Computed values

compound  system  method  remark  result
amorphous SiO2 with 4.1 OH per nm²  band of the Si-O stretch of OH bonded to Si (mixed with the motion of the slab's own bonds; the lower in wavenumber of 2 such; one mode per cell) at the reacting site before the step O-H* + SiH2I2 → O-SiH2I* + HI, 1.5 nm² cell  r²SCAN+rVV10  such values missed their lab check in r2SCAN+rVV10; one small patch, and a learned potential made the glass; less sure, as it couples to atoms that were held  harmonic wavenumber 924 cm-1; harmonic wavenumber with D in place of H 907 cm-1
non-crystalline In–Ga–Zn oxide with [In]:[Ga]:[Zn] = 3:1:1  O atom (of a hydroxyl; neighbours Ga at 1.88 Å (which has 4 O), In at 2.36 Å (5 O); H at 0.993 Å; 0.99 Å from the defect) at an O vacancy holding two H (charge +2; as one H on metal and a hydroxyl; the missing O was bonded to 3 In and 1 Ga; nearest metals Ga at 1.7 Å, In at 2.3 Å, In at 2.6 Å, In at 2.9 Å and In at 3.3 Å)  HSE06 ΔSCF on r²SCAN geometries  a learned potential made the glass; without the cell's charged background, about 0.2 eV higher per unit of positive charge  core-level O 1s binding-energy shift (relative to its element's mean in the defect-free film) 1.45 eV
Mo(C6H6)2 adsorbed on amorphous HfO2 with 6.7 OH per nm²  coverage 0.84 per nm², intact  rev-vdW-DF2//r²SCAN+rVV10  not checked against measurements; one small patch, and a learned potential made the glass  adsorption energy (negative if bound) -0.95 eV
F atom loss from gaseous CH₂FCl to form CH₂Cl  -  CCSD(T)//ωB97X-D3(BJ)  not checked against measurements  bond dissociation energy at 0 K 4.66 eV